{"formula": "cubic Al₂Sc", "sg": "Fd-3m", "xc": "RPBE on rescaled r2SCAN geometries", "remark": "not checked against measurements", "bulk ballistic G/A along [10-1] (T = 300 K) [×10¹⁵ S/m²]": 0.533}
{"formula": "cubic TaC", "sg": "Fm-3m", "xc": "r2SCAN meta-GGA", "remark": "not checked against measurements", "bulk ballistic G/A along [110] (T = 300 K) [×10¹⁵ S/m²]": 1.07}